- orthorhombic Y2Co5B4 (Fmmm): DFT (r2SCAN) formation energy -0.45 eV/atom